Simulation summary

Q: What does r2SCAN+rVV10 give for monoclinic UK2Sb2Se6 in C2/m?
A: The calculated electronic band gap is 0.72 eV.

Q: What does DFT (r2SCAN) give for tetragonal ordered SrMg0.5Zn1.5Ga2 in P-4m2?
A: The calculated electronic band gap is 0.00 eV.

Q: What does DFT (r2SCAN) give for Rb4CeO4 in P-1?
A: The calculated electronic band gap is 2.30 eV.

Task: estimate the hybrid DFT (HSE06) result for Na3Mg(CO3)2Cl in Fd-3.
Answer: calculated electronic band gap 6.05 eV

Task: estimate the DFT (r2SCAN) result for hexagonal Zn3Ag6La2 in P-62m.
Answer: calculated electronic band gap 0.00 eV

Task: estimate the hybrid DFT (HSE06) result for orthorhombic C5H2AgN5 in Pna21.
Answer: calculated electronic band gap 3.16 eV

Q: What does DFT (r2SCAN) give for orthorhombic AgYF4 in Pnma?
A: The calculated electronic band gap is 2.89 eV.

Task: estimate the DFT (r2SCAN) result for orthorhombic WNb14Sb in Cmmm.
Answer: calculated electronic band gap 0.00 eV

Task: estimate the DFT (r2SCAN) result for Ti2V5W5 in P3m1.
Answer: calculated electronic band gap 0.00 eV

Task: estimate the r2SCAN+rVV10 result for tetragonal MnMg4Te4S in I-4.
Answer: calculated electronic band gap 2.60 eV

Q: What does hybrid DFT (HSE06) give for cubic MgEr2S4 in Fd-3m (remark: 4f levels left out)?
A: The calculated electronic band gap is 2.80 eV.
In experiments on MgEr2S4 (monoclinic), the band gap is 2.38 eV (single crystal).

Q: What does DFT (r2SCAN) give for orthorhombic HgMg2 in Pnma?
A: The calculated electronic band gap is 0.00 eV.
In experiments on HgMg2 (phase not stated), the band gap is 0 eV (a metal, no gap).